First-principles data

Crystal, Space group, Case, measured, Functional, Remark, Result
Sc2NO, R-3m, "Zr substituting for Sc (Zr_Sc), site fraction 1/26", -, optB88-vdW, -, density of states within about 0.4 eV of the Fermi energy 0.272 states/eV per atom
SrGa2Al, Pnma, -, -, r2SCAN+D3(BJ), -, ΔH_f -0.49 eV/atom
MnNi3, I4/mmm, -, "MnNi3 (ordered fcc, Pm-3m): band gap = 0 eV (metallic, no gap)", BEEF-vdW, not the ground state, calculated energy band gap 0.00 eV
MgZrPdCu, F-43m, "neutral Zr vacancy, 32-atom cell", -, r²SCAN, -, density of states within about 0.4 eV of the Fermi energy 0.610 states/eV per atom
Ti2Nb2CN3 (110) surface, P4mm, thickness t = 8.7 Å, -, HSE06, -, density of states within about 0.2 eV of the Fermi energy 0.288 states/eV per atom
IrNiCuAl (110) surface, F-43m, thickness t = 4.1 Å, -, r²SCAN, -, E_surf 2.12 J m-2
Ba3Ta2TiO9, P-3m1, "neutral Ta vacancy, 45-atom cell", -, PBEsol, -, density of states within about 0.4 eV of the Fermi energy 0.139 states/eV per atom
MnPtSe4, C2/m, -, -, r2SCAN+rVV10, not the ground state, magnetic moment 0.51 μ_B/atom
Ti6PtTe2, P-62m, "(10-10) surface, 6.2 Å film", -, HISS, -, E_vac − E_F 3.69 eV
Au5Ag, P4/mmm, -, -, HSE03, -, density of states within about 0.4 eV of the Fermi energy 0.252 states/eV per atom
PdNF, P-1, "S substituting for F, 1 in 12", -, r²SCAN, -, density of states within about 0.4 eV of the Fermi energy 0.265 states/eV per atom
VFe2Pt3, P4/mmm, -, -, r²SCAN, -, magnetic moment 1.09 μ_B/atom
RbBrF2 (11-20) surface, R-3m, thickness t = 6.8 Å, -, r2SCAN+D3(BJ), -, calculated min. direct gap 3.375 eV
CuSnSb, P3m1, "(11-20) surface, 8.1 Å film", -, PBEsol, -, E_vac − E_F 4.42 eV
NbAu2, P6/mmm, "Co substituting for Au (Co_Au), site fraction 1/18", -, r²SCAN, doubtful, energy of substitution 0.53 eV
KLa2TaO6, R3, "Mo substituting for Ta, 1 in 4", -, r²SCAN, -, energy of substitution 4.13 eV
Pb4Sn2Se5Te, P3m1, "In substituting for Pb (In_Pb) (site 1 of 4), site fraction 1/12", -, r2SCAN+rVV10, "doubtful: the moment doesn't fit the electron count, so bands are partly filled on this k-mesh", net spin magnetic moment per cell 0.556 Bohr magnetons; max. atomic spin moment m_s 0.128 Bohr magnetons
TiMo3, -, "slab model of the (010) surface, film thickness ~9 Å, {110}-oriented with respect to the parent cubic axes, Ta in place of the outermost Ti", -, PBEsol, -, avg. NN distance r_NN 2.657 Å; distance between the outermost atomic planes 6.662 Å; separation between a replacement atom and the closest atom in the rest of the thin film 2.695 Å
AuAg3, Cmcm, "(001) surface, 7.1 Å film", -, PET-OMat-S (machine-learned potential), -, E_surf 0.71 J m-2
MoCoGa (110) surface, F-43m, thickness t = 5.9 Å, -, r²SCAN, -, avg. NN distance r_NN 2.369 Å; film thickness (nucleus to nucleus) 4.022 Å; smallest interatomic separation 2.332 Å
Ta5Fe, C2/m, -, -, PBEsol, -, K_0 218 GPa
SrSc2Te4, P21/m, "S substituting for Te (S_Te) (next to 3 Sc), site fraction 1/16", -, PBEsol, -, calculated E_LUMO − E_HOMO 0.000 eV
TiTa2 (110) surface, I4/mmm, thickness t = 13.9 Å, -, HSE06, -, calculated energy band gap 0.00 eV
PtAgCuAl9, P4mm, "Ga substituting for Al (Ga_Al) (site 9 of 9), site fraction 1/36", -, PBEsol, -, energy of substitution 0.05 eV